DFT results

At the DFT (PBEsol) level, a neutral Nb vacancy in Nb2CAs MAX phase in P63/mmc (32-atom cell, from the pure elements) shows a defect formation enthalpy ΔHf of 3.5 eV. At the r2SCAN meta-GGA level, the (11-20) surface of HfGa in P-6m2 (7.8 Å film) (remark: doubtful: it includes the strain energy of another functional's geometry) shows a specific surface energy of 1.4 J/m². At the DFT (PBEsol) level, a Cd-on-Na substitution in Ga4Na in I4/mmm, tetragonal (1 in 5) shows a unit-cell parameter a of 4.205 Å, a unit cell dimension c of 11.26 Å, an average nearest-neighbor distance at the 16-coordinate dopant site of 3.356 Å and a volumetric strain based on volume per atom of -0.015 %. According to DFT (PBEsol), a ZrCo2Si2(1 0 0) slab in I4/mmm, tetragonal (3.7 Å film) has a nearest-neighbor distance averaged over all atoms of 2.303 Å, a slab thickness d between the centres of the outermost atoms of 2.444 Å and a shortest interatomic contact of 2.207 Å. At the HSE06+D3(BJ) level, 9R-ZnS in R3m shows a theoretical E_gap of 3.7 eV. When ZnS (phase not stated) is measured, the band gap is 3.68 eV (300 K). According to DFT-LDA, the (110) surface of Fe in Im-3m (13.6 Å film) (remark: doubtful) has a DOS within ~0.2 eV of EF of 1.167 states/eV per atom. At the DFT (PBE) level, ordered PbMo0.5W0.5O4 in I-4, tetragonal (remark: doubtful: it includes the strain energy of another functional's geometry) shows a formation enthalpy of -1.9 eV per atom. At the PBEsol+U level, ordered Sr1.5Ca0.5PbTiO6 in P-4, tetragonal (remark: doubtful) shows a hole effective mass (harmonic mean over directions) of 2.885 m0. At the DFT (PBE) level, a N-on-O substitution (site 4 of 4) in WHfO4 in Pc, monoclinic (1 in 16) shows a DOS within ~0.4 eV of EF of 0.379 states/eV per atom. At the DFT-LDA level, Pb3Ta3SeS5 in P31m, trigonal (remark: doubtful) shows a DOS within ~0.4 eV of EF of 0.298 states/eV per atom. At the DFT (PBEsol) level, a Ni-on-Cr substitution (site 1 of 2) in Cr2Ti2ZrN5 in R3m, rhombohedral (1 in 8) (remark: doubtful) shows a spin polarisation of the electronic states near the Fermi level of 8.32 % and a net spin magnetisation per cell of 18.09 μB. According to DFT-LDA, a sheet of Fe2SSe in P4mm (1 layer) (remark: doubtful) has an E_vac − EF of 5.0 eV.